Simulation summary

## Y3Ru2Al [P4/mmm], on the lattice of Y3Ru2In
HSE12s+SOC results
calculated electronic band gap: 0.00 eV

## K2LiCrH6 [P-3m1]
MACE-MPA-0 (machine-learned potential) results
volume: 14.0 A^3/atom

## Er3GaO [Pm-3m]
r²SCAN results
net spin moment: 1.59 μB per atom

## TiCuB [P-3m1], -1.5% biaxial strain in the (0001) plane
r²SCAN results
volume: 11.4 A^3/atom

## L12 TiAl3 [Pm-3m], -1.5% biaxial strain in the (001) plane
r²SCAN results
mean density of states in a window of roughly ±0.2 eV centred on E_F: 0.543 states/eV per atom
mean Fermi velocity ⟨v_F⟩: 5.405 10⁵ m/s
total energy per atom referenced to zero strain: 5.677 meV per atom
average of the two in-plane principal stresses (tension taken as positive): -3.882 GPa

## LuIn2BiTe4 [P2/m], on the lattice of LaIn2BiTe4
GGA-PBEsol results
remark: doubtful: differences from other cells or methods may come from unequal k-meshes, smearings or other settings
bulk modulus K: 28 GPa

## Sc2PSe [Pmmn], on the lattice of Sc2AsSe
PET-MAD-S 1.6 (machine-learned potential) results
bulk modulus K: 70 GPa

## Fe2Mn5Ni3 [C2/m], on the lattice of Fe2Pt5Ni3
GGA-PBEsol results
largest atomic spin magnetic moment: 3.466 μ_B

## CSe2 [R-3c]
r2SCAN+D3(BJ) results
electron band mass: 1.66 m0

## NpSn3 [P4/mmm], +1% biaxial strain in the (100) plane
PBEsol+SOC results
mean density of states in a window of roughly ±0.4 eV centred on E_F: 1.468 states/eV per atom
largest atomic spin magnetic moment: 3.233 μ_B
largest absolute orbital contribution to an atom's magnetic moment: 2.935 μ_B
experiment: unstrained NpSn3 (AuCu3 type, Pm-3m): ordered moment = 0.29 μB (for Np, from Mössbauer effect, not neutrons)

## C16H16N2S4 [P-1], at 4 GPa
HSE06+D3 results
calculated electronic band gap: 2.58 eV

## ordered GaSe0.5S0.5 [P2/m], +1% uniaxial strain along [010]
GGA-PBEsol results
hole effective mass m_h* harmonically averaged over directions: 0.557 m0
total energy per atom referenced to zero strain: 0.493 meV per atom
applied uniaxial stress (σ > 0 for tension): 0.779 GPa

## NbMoSiC3 [P3m1], P3m1 order with 14% unlike pairs
PET-OMat-S (machine-learned potential) results
volume: 12.7 A^3/atom

## Pb3Sn2BeTe6 [C2/m]
HSE results
calculated E_g (direct): 0.562 eV

## α-TeVO4 [P21/c], +1.5% biaxial strain in the (100) plane
r²SCAN results
largest atomic spin magnetic moment: 1.042 μ_B
total energy per atom referenced to zero strain: 3.027 meV per atom
average of the two in-plane principal stresses (tension taken as positive): 2.818 GPa

## PdCu8 [I4/mmm], +2.4% uniaxial strain along [001]
PBEsol+SOC results
remark: doubtful: the k-mesh, or the interpolation on it, may be too coarse
mean density of states in a window of roughly ±0.2 eV centred on E_F: 0.289 states/eV per atom

## BaPbSn2O6 [R32]
GGA-PBEsol results
remark: without LO-TO splitting
maximum zone-center phonon frequency (no LO-TO splitting): 723 cm-1

## Mo2FeTe4 [P-1]
r2SCAN+rVV10 results
remark: doubtful: it includes the strain energy of another functional's geometry
enthalpy of formation: -0.19 eV per atom

## Ag3TlGa2S6 [I-4], on the lattice of Ag3TlGa2Se6
HSEsol results
calculated electronic band gap: 1.19 eV

## CmPt2 [Fd-3m], at 12 GPa
N12 results
volume: 17.7 A^3/atom

## Sr4PBr5 [C2/m]
GGA-PBEsol results
transverse elastic wave velocity in the polycrystal: 1.662 km s⁻¹
Debye temperature from elastic constants: 168.6 K

## CrNbCN [P4/mmm]
GGA-PBEsol results
length of lattice vector a: 3.076 angstrom
unit-cell edge length c: 4.190 angstrom
crystallographic density D_x: 7.162 g/cm^3
average distance from each atom to its closest neighbor: 2.095 angstrom

## VPO5 [P42/mbc], +2% uniaxial strain along [001]
r2SCAN+D3(BJ) results
electron band mass: 3.00 m0

## Co2Ag3Al3 [P4/mmm]
r2SCAN+rVV10 results
remark: doubtful
local orbital moment on the most magnetic species: 0.038 μ_B